Calculated properties

potassium tin fluoride KSnF3 in P-1 / HSE06 / theoretical band gap 4.14 eV